Calculated properties

HSE06 predicts that Sr2Lu2Cu2SeS5 (Cm) has an average distance from Se to the nearest atom of 2.446 Å and an average distance from S to the nearest atom of 2.350 Å.

HSE06+D3 gives Zn2P2Se5S (P1) an average distance from Se to the nearest atom of 2.183 Å.